Computed values

Within r2SCAN+rVV10, trimethylaluminium adsorbed on a full inhibitor layer of aniline (bound by aniline → C6H6N* + ½ H2; 1.9 per nm²) on bare Ru(0001) (1.57 nm² cell) is found to have a shortest distance from the molecule's Al to an inhibitor's N of 2.00 Å, a h(Al) of the precursor above the uppermost heavy atom of the unperturbed layer of 1.6 Å and a net Bader charge of the adsorbed molecule of 0.01 e.